Q: What does DFT (PBE) give for MgCdZn6S8 (space group P-42m)?
A: The electron effective mass m* is 0.18 mₑ.

Q: What does PET-MAD-S 1.6+D3(BJ) (machine-learned potential) give for a two-dimensional structure of Sb2SeTe2 (isotropic in-plane strain of +1%) (remark: without LO-TO splitting)?
A: The top zone-centre optical mode is 190 cm^-1.

Task: estimate the LAK result for rhombohedral ordered Sc0.4In0.2Al0.4N (space group R-3m, no. 166).
Answer: m_h* (harmonic average over directions) 0.691 mₑ

Task: estimate the PBE+D3(BJ) result for hexagonal AlB5N6 (space group P-62m, no. 189) (-3% uniaxial strain parallel to [1-100]).
Answer: m_h* (harmonic average over directions) 1.076 mₑ, strain energy E_s 18.66 meV per atom and uniaxial stress (tension positive) -21.10 GPa